Crystal & Space group & Method & Remark & Highest optical phonon frequency at Γ [cm⁻¹] \\
\hline
Zn7S2Te5 & R3m & Stillinger-Weber (force field) & without LO-TO splitting & 406 \\